ZrTi2TaGe2 (P4mm), neutral Ti vacancy, 24-atom cell, from the pure elements | vdW-DF-C09 (remark: doubtful: it includes the strain energy of another functional's geometry) | formation energy E<sub>f</sub>: 2.09 eV
MgLaAgSi<sub>2</sub> (100) surface (I-4m2, tetragonal), 4.2 Å thick film | LDA | work function: 3.37 eV
Cu<sub>2</sub>ZnSiS<sub>3</sub>Se (010) surface (Cm, monoclinic), 7.4 Å thick film | r²SCAN | computed direct band gap: 2.050 eV
ZrPt<sub>2</sub>Se<sub>4</sub>Te<sub>2</sub> (P3m1, trigonal) | GGA-PBEsol | near-Fermi-level density of states (DOS, window half-width ≈ 0.4 eV): 0.272 states/eV per atom
BaInGe (P3m1) | PET-OMat-S (machine-learned potential) | formation enthalpy: -0.46 eV/atom
YSeO<sub>3</sub>F (P2<sub>1</sub>/m, monoclinic), As on the O site (AsO) (3-fold site), 16.7% As doping | HSE | computed largest energy gap near the Fermi level: 2.297 eV | computed occupied-unoccupied gap: 0.000 eV
Na<sub>2</sub>TlAs (010) surface (P2<sub>1</sub>/m, monoclinic), 11.3 Å thick film | r²SCAN+D4 | EA: 2.78 eV
MnPd<sub>4</sub> (110) surface (I4/m, tetragonal), 8.6 Å thick film | GGA-PBEsol (remark: not the ground state) | near-Fermi-level density of states (DOS, window half-width ≈ 0.2 eV): 1.286 states/eV per atom | spin polarization P close to the Fermi level: 27.52 % | largest atomic spin magnetic moment: 3.967 μ_B
TiAl<sub>5</sub> (C2/m, monoclinic), Ga on the Al site (GaAl) (site 1 of 3), site fraction 1/30 | HSE | ΔE<sub>sub</sub>: 0.14 eV
Mg<sub>6</sub>AgAl (I4/mmm, tetragonal) | LDA (remark: doubtful: it includes the strain energy of another functional's geometry) | formation enthalpy: -0.04 eV/atom
Zr<sub>3</sub>Pt<sub>3</sub>Zn<sub>2</sub>Ga (Amm2, orthorhombic) | r²SCAN | V/N: 17.5 Å3/atom
TlCdCrCl<sub>6</sub> (P312, trigonal), neutral antisite Cd on the Cl sublattice (CdCl), 27-atom supercell | r²SCAN | computed largest energy gap near the Fermi level: 0.705 eV | computed occupied-unoccupied gap: 0.705 eV
Bi<sub>2</sub>O<sub>2</sub>Se (bismuth oxyselenide) (I4/mmm, tetragonal), Re on the Bi site (ReBi), site fraction 1/18 | r²SCAN+rVV10 | net spin magnetisation per cell: 2 μ_B | largest atomic spin magnetic moment: 1.632 μ_B
LaRhGa (10-10) surface (P-62m, hexagonal), 12.3 Å thick film | r²SCAN+SOC | computed energy gap: 0.00 eV
RhCo2 (P4/nmm), (100) surface, 3.9 Å film | HSE (remark: doubtful: it includes the strain energy of another functional's geometry) | specific surface energy: 2.08 J/m^2
Cs<sub>6</sub>P<sub>2</sub>Se<sub>5</sub>S (Cm, monoclinic) | HSE | ρ<sub>calc</sub>: 3.948 g/cc | mean nearest-neighbour distance: 2.798 angstrom | cell parameter a: 11.48 angstrom | b lattice parameter: 11.45 angstrom | lattice parameter c: 8.232 angstrom | lattice parameter β (conventional cell): 91.64 degrees
FeCo5Ga4 (P4/mmm) | r²SCAN (remark: doubtful) | magnetic moment per atom: 0.60 μ_B/atom
LaPdSi (I4<sub>1</sub>md, tetragonal) | GGA-PBEsol | cell parameter a: 4.231 angstrom | lattice parameter c: 14.53 angstrom
LaIr2B2C (I4/mmm), (100) surface, 7.7 Å film | v2-sregTM | near-Fermi-level density of states (DOS, window half-width ≈ 0.2 eV): 0.437 states/eV per atom
MoAl<sub>12</sub> (Im-3, cubic), vanadium on the Mo site, site fraction 1/4 | PET-MAD-S 1.6 (machine-learned potential) | ΔE<sub>sub</sub>: 0.40 eV
CdAl<sub>4</sub>As<sub>4</sub>S (Cm, monoclinic) | HSE | computed energy gap: 2.28 eV
Nb<sub>3</sub>B<sub>2</sub> (P4/mbm, tetragonal) | LDA | near-Fermi-level density of states (DOS, window half-width ≈ 0.4 eV): 0.324 states/eV per atom
Hf<sub>6</sub>CuTe<sub>2</sub> (10-10) surface (P-62m, hexagonal), 19.5 Å thick film | vdW-DF3-opt1 | near-Fermi-level density of states (DOS, window half-width ≈ 0.2 eV): 0.888 states/eV per atom
MgYbGa<sub>4</sub> (11-20) surface (P-6m2, hexagonal), 6.5 Å thick film | GGA-PBEsol (remark: doubtful: the cells may differ in a second way, such as a distortion that only some of them made, so their differences needn't come from the stated change) | specific surface energy: 1.01 J/m^2